Computed values

compound, case, theory, remark, "binding energy of the Cu 2p3/2 photoemission line (zero at the Fermi level, calibrated using one measured line) [eV]", ΔEB(Cu 2p3/2) relative to the substrate line [eV], "Cu 2p3/2 core-level shift excluding final-state screening, relative to the same line of the substrate [eV]", final-state relaxation term in BE(Cu 2p3/2) − BE(substrate Cu 2p3/2) [eV]
pristine Cu(111), "surface Cu atom (bonded to 9 Cu, and to La of the adsorbate; level with the adsorbate-free surface's top heavy atom; one of 4 alike) beside reacted LaCp3 (split into C10H10La (on Cu) and C5H5 (on Cu)), 1.14 nm⁻² coverage", r²SCAN ΔSCF on r²SCAN+rVV10 geometries, "its lab check passed, but had no case like this; other products may be lower", 932.64, -0.17, -0.22, 0.05